Simulation summary

At the MACE-MPA-0 (machine-learned potential) level, Ca2Co3As4 [P4mm] shows a mean atomic volume of 18 Å³ per atom.
At the MS-B86bl level, AgCu2AsSe4 [P-42m, tetragonal] (remark: doubtful: it relaxed to a cell whose proportions differ from the given one's by over 8%) shows a mean atomic volume of 22 Å³ per atom.
According to r²SCAN, SrMnNiGe2 [F222, orthorhombic] (F222 order) has a total magnetic moment per atom of 0.7 Bohr magnetons per atom.
According to SevenNet-l3i5 (machine-learned potential), ScAu2O4 [I41/a] has a wavenumber of the lowest-lying optical phonon at the Brillouin zone centre (negative if imaginary) of 93.17 cm⁻¹.
According to AM05, KHCl2 [R-3m] has a calculated band gap Eg of 5.6 eV.
At the PBEsol level, Ta2Nb3Hg [Cmmm, orthorhombic] shows a formation energy per atom of 0.1 eV per atom.
According to r²SCAN, LiAgB2S4 [I-4, tetragonal] (+2.25% shear strain between [110] and [001]) has an E_strained − E_unstrained of 1.111 meV atom⁻¹ and a tangential stress of 1.094 GPa.
At the LC-ωPBE level, Tl2Ni3Se4 [Fmmm] shows a calculated band gap Eg of 4.4 eV.